RhIr2Al3 (space group P4/mmm) was studied in PET-OMat-S (machine-learned potential), where its lowest optical phonon at the zone centre (negative if imaginary) equals 90.33 cm⁻¹. Within PBEsol, Al3BP3Sb (space group P3m1) (at 6 GPa) is found to have a change in volume of -6.419 %. Sc2TeSe (space group P-6m2) was studied in r²SCAN, where its density of states within about 0.2 eV of the Fermi level equals 0.645 states/eV per atom, its mean Fermi velocity equals 3.042 10⁵ m/s, its Drude plasma energy (mean over directions) equals 2.771 eV, its Drude plasma energy (in the basal plane) equals 2.628 eV, its Drude plasma energy (along c) equals 3.036 eV and its resistivity times mean free path, ρλ (mean over directions) equals 23.62 10⁻¹⁶ Ω m². MgCu2In2S5 (space group Cm) (+1.5% biaxial strain in the (010) plane) was studied in r²SCAN, where its energy relative to the unstrained cell equals 3.597 meV/atom and its mean in-plane stress, positive in tension equals 1.774 GPa.